First-principles data

## InGaZnO<sub>4</sub> (amorphous, quench rate = 3 K/ps), O atom (neighbours Ga at 1.80 Å (which has 4 O), Zn at 1.92 Å (4 O), In at 2.09 Å (6 O)), pristine structure from quench run 2, 1 eV line broadening, absolute energy scale set by the measured peak of ZnO
r2SCAN with half a core hole results
remark: such values missed their lab check; a learned potential made the glass
onset of the O K-edge absorption (where the cross-section reaches 0.25 Mb): 532.20 eV
centroid of the O K-edge absorption (over 528 to 548 eV): 539.06 eV
peak energy of the O K-edge absorption (1st of 3 peaks): 534.1 eV
peak energy of the O K-edge absorption (2nd of 3 peaks): 537.7 eV
peak energy of the O K-edge absorption (3rd of 3 peaks): 544.5 eV

## amorphous In-Ga-Zn oxide (In:Ga:Zn = 1:2:1), O atom (neighbours Ga at 1.87 Å (which has 4 O), In at 2.11 Å (5 O), In at 2.22 Å (6 O), In at 2.58 Å (4 O); 2.07 Å from the defect) at an O vacancy (charge 0; the missing O was bonded to 3 In and 1 Ga; nearest metals In at 1.3 Å, Ga at 2.0 Å, In at 2.4 Å, In at 2.5 Å and Zn at 3.1 Å), 1 eV broadening, energy scale calibrated to ZnO's measured peak
r2SCAN with a full core hole results
remark: such values missed their lab check; a learned potential made the glass
onset of the O K-edge absorption (where the cross-section reaches 0.25 Mb): 531.79 eV
centroid of the O K-edge absorption (over 528 to 548 eV): 538.40 eV
peak energy of the O K-edge absorption (1st of 3 peaks): 533.4 eV
peak energy of the O K-edge absorption (2nd of 3 peaks): 537.4 eV
peak energy of the O K-edge absorption (3rd of 3 peaks): 540.0 eV